Simulation summary

1. CaCdOSe (P63mc): r2SCAN+D4 low-frequency dielectric constant 11.4
2. HfRuI6 (P-31m), +1.5% biaxial strain in the (0001) plane: DFT (LDA) lowest zone-center optical phonon frequency (negative if imaginary) -54.99 1/cm
3. Na4AuI2Cl (P2/m): DFT-PBEsol me* 0.36 m_0
4. YFCl2 (P63/mmc), using the YFBr2 cell parameters: HSE06+D3 (remark: without LO-TO splitting) top zone-centre optical mode 358 1/cm
5. RbMg4P2Bi (R-3m): PET-MAD-S 1.6 (machine-learned potential) bulk modulus 36 GPa
6. Cu4ZrTe4 (I-42m), using the Cu4TiTe4 cell parameters: DFT-PBEsol lowest zone-center optical phonon frequency (negative if imaginary) 58.03 1/cm
7. cubic tricopper nitride, (001)-plane biaxial strain: +0.75%: DFT-r2SCAN lowest zone-center optical phonon frequency (negative if imaginary) 91.48 1/cm
8. Cs2ZnCl5 (P4/mmm): r2SCAN+SOC mean density of states in a window of roughly ±0.4 eV centred on EF 1.180 states/eV per atom
9. KBeN (Cmce): DFT-HSE06 calculated band gap 2.61 eV
10. InHBr2 (P63/mmc): rVV10 (remark: doubtful: the gap is so narrow that the bands may be crossed or inverted) calculated band gap 0.12 eV
11. gadolinium orthoniobate (GdNbO4) (P2/c): CHGNet 0.3.0 (machine-learned potential) lowest zone-center optical phonon frequency (negative if imaginary) 87.70 1/cm
12. Mg2Sn2Se3Te (Cm): r2SCAN+SOC formation energy from the elements -0.78 eV/atom
13. BeCd3S2Se2 (R3m): DFT-r2SCAN crystal density 6.015 g/cm³, mean nearest-neighbour distance 2.652 Å, a 3.786 Å, lattice constant c 37.91 Å, avg. NN distance at the Be site (6 neighbors) 2.530 Å
14. FePdCu2 (P4mm): r2SCAN+rVV10 net magnetization 0.82 μ_B/atom
15. Lu2HfO5 (C2/c): DFT-PBEsol formation energy from the elements -3.55 eV/atom
16. Ba2LuPO6 (Fm-3m): DFT-r2SCAN (remark: doubtful: two programs disagree under PBEsol) crystal density 7.579 g/cm³
17. Ga2Se2Te (I41md): DFT-r2SCAN formation energy from the elements -0.62 eV/atom
18. SnCdS2 (P4/mmm): r2SCAN+rVV10 cell volume per atom 22.0 A^3/atom
19. Cs2PbCl3I (I4mm): DFT (LDA) (remark: doubtful) mean high-frequency relative permittivity 3.485, directionally averaged long-wavelength refractive index 1.867
20. Ga5P3Se3 (Pmm2): HSEsol Debye temperature from elastic wave velocities 332.9 K
21. Ga2SiSe (I-42d): DFT-r2SCAN cell volume per atom 23.1 A^3/atom
22. Ba2LaTaSe6 (R-3): TPSSh calculated min. direct gap 1.372 eV
23. HfVS2Se2 (P2/m): optB86b-vdW mean density of states in a window of roughly ±0.4 eV centred on EF 0.545 states/eV per atom, spin polarization near the Fermi level 70.34 %, highest spin moment of any atom 1.129 μB
24. SrGa2Si2 (P-3m1): DFT-r2SCAN formation energy from the elements -0.28 eV/atom